Simulation summary

C, two-dimensional crystal by HSE (remark: doubtful) → E_vac − EF 4.3 eV
SnPtTe4, two-dimensional crystal by DFT-LDA → E_vac − EF 4.9 eV